DFT results

1. In4PAsSb2 (I-42m), neutral As vacancy, 32-atom cell: HSE06 computed E_LUMO − E_HOMO 0.000 eV
2. RbTl2F7 (Cmmm), (100) surface, 10.3 Å film: HSE06 surface energy σ 0.23 J/m²
3. CoSe (R-3m), sheet, 4 layers: r2SCAN+rVV10 density of states within about 0.2 eV of the Fermi energy 0.879 states/eV per atom
4. BaIr2RhGa4 (R-3m), Ni atom occupying an Ir lattice site, 1 of 8 replaced: r²SCAN cell parameter a 4.222 Å, unit-cell edge length c 28.94 Å, average distance from the impurity site to the 10 nearest atoms 2.650 Å, volumetric strain based on volume per atom -0.438 %
5. In2GaAl2As5 (I-4m2), neutral Al interstitial, 50-atom host supercell: HSE06 computed max. energy gap near E_F 1.295 eV, computed E_LUMO − E_HOMO 0.000 eV
6. MgZrCo2 (Fm-3m), (110) surface plane, t_film = 4.3 Å: r²SCAN surface energy σ 1.88 J/m²
7. In3Se4 (C2/m), (110) surface plane, t_film = 11.4 Å: LDA density of states within about 0.2 eV of the Fermi energy 0.249 states/eV per atom
8. B2 YbCd, Pb atom occupying a Cd lattice site, 1 of 16 replaced: GGA-PBEsol density of states within about 0.4 eV of the Fermi energy 5.466 states/eV per atom